With PBEsol, we obtain for AgAsO2 (space group P21/m) a maximum zone-centre vibrational frequency of the computational cell of 667.6 cm-1. With SevenNet-0 (machine-learned potential), we obtain for BaCoIn3 (space group Pm-3m) an average volume per atom of 26 Å3/atom. With HSE06, we obtain for Hf2SnAs3 (space group P-4m2) a calculated electronic band gap of 0.0 eV. Calculations on K2TeBr4 (space group I4/mmm) with BEEF-vdW yield a bulk modulus B0 of 10 GPa. With PBEsol, we obtain for ScTaN2O (space group Ima2) (remark: doubtful) a static relative permittivity of 182. With HSE06, we obtain for Hf6PtAl2 (space group P-62m) (remark: without LO-TO splitting) a highest optical phonon frequency at Γ of 316 cm-1. With HSE12+SOC, we obtain for BaIrNiZn (space group R3m) an average volume per atom of 22 Å3/atom. Calculations on Hf2Ti2CN3 (space group P-3m1) with SevenNet-0 (machine-learned potential) (remark: without LO-TO splitting) yield a highest optical phonon frequency at Γ of 650 cm-1.